DFT results

1. Th2AsON (space group P3m1): DFT-r2SCAN energy of formation -2.5 eV per atom